Formula & Space group & Functional & Result \\
\hline
cubic Li$_{2}$PtAl intermetallic & #216 & r²SCAN & width of the spectral range with hyperbolic behavior 0.00 eV; C*$_{ab}$ 7; color coordinate L* 90; a* (+ red, − green) 1; b* value 7; minimum plasma energy over polarizations 7.56 eV \\
CaMgSi & Pnma & PBEsol & magnetization M 0.00 μB/atom \\